tetragonal CaMn4Al8 (I4/mmm, No. 139) by DFT (r2SCAN) => E_form -0.29 eV atom⁻¹
monoclinic YZrF7 (P2_1, No. 4) by DFT (r2SCAN) => E_form -4.22 eV atom⁻¹
hexagonal ScMnSi (P-62m, No. 189) by DFT (r2SCAN) => E_form -0.67 eV atom⁻¹
tetragonal platinum(II) sulfide (P4_2/mmc, No. 131) by DFT (r2SCAN) => E_form -0.55 eV atom⁻¹ [expt.: formation enthalpy = -81.6 kJ/mol (cooperite)]
rhombohedral CaSb2Te4 (R-3m, No. 166) by HSEsol => E_form -0.58 eV atom⁻¹
tetragonal CaAg4Ga2 (I4/mmm, No. 139) by DFT (r2SCAN) => E_form -0.16 eV atom⁻¹
orthorhombic Ca3AlAs3 (Pnma, No. 62) by DFT (r2SCAN) => E_form -1.27 eV atom⁻¹
monoclinic hexavanadium tridecaoxide (C2, No. 5) by hybrid DFT (HSE06) => E_form -2.50 eV atom⁻¹ [expt.: V6O13 (C2/m): formation enthalpy = -2.41 eV/atom (298 K)]
tetragonal Ag2InGaTe4 (I-4, No. 82) by DFT (r2SCAN) => E_form -0.36 eV atom⁻¹
rock-salt RbF (Fm-3m) by DFT (r2SCAN) => E_form -2.87 eV atom⁻¹ [expt.: formation enthalpy = -549.3 kJ/mol, or -2.847 eV/atom (298 K)]
rhombohedral CrTi3S6 (R-3, No. 148) by DFT (r2SCAN) => E_form -1.49 eV atom⁻¹
monoclinic Ag2Al2Te3Se (C2, No. 5) by DFT (r2SCAN) => E_form -0.50 eV atom⁻¹
monoclinic BaSn2Cl6 (C2/m, No. 12) by r2SCAN+rVV10 => E_form -1.77 eV atom⁻¹
cubic Pb3GeTe4 (Pm-3m, No. 221) by r2SCAN+rVV10 => E_form -0.32 eV atom⁻¹
Ba2NF (R-3m) by DFT (r2SCAN) => E_form -1.97 eV atom⁻¹
delafossite AgScO2 by DFT (r2SCAN) => E_form -2.50 eV atom⁻¹
orthorhombic ZrAsTe (Immm, No. 71) by DFT (r2SCAN) => E_form -1.02 eV atom⁻¹
orthorhombic cesium dihydrogen arsenate (Fdd2, No. 43) by r2SCAN+rVV10 => E_form -1.51 eV atom⁻¹
SrNb2O4 (Pbcm) by DFT (r2SCAN) => E_form -2.89 eV atom⁻¹
K2NiF4-type Sr2MoO4 by DFT (r2SCAN) => E_form -2.75 eV atom⁻¹
calcium carbide-III (C2/m, No. 12) by r2SCAN+rVV10 => E_form -0.14 eV atom⁻¹ [expt.: CaC2 (C11, I4/mmm): formation enthalpy = -59.8 kJ/mol (298 K)]
hexagonal TiFeGe (P-62m, No. 189) by DFT (r2SCAN) => E_form -0.50 eV atom⁻¹
hexagonal Ni7B3 (P6_3mc, No. 186) by DFT (r2SCAN) => E_form -0.26 eV atom⁻¹
NaGdTi2O6 (Pmn21) by hybrid DFT (HSE06) => E_form -3.14 eV atom⁻¹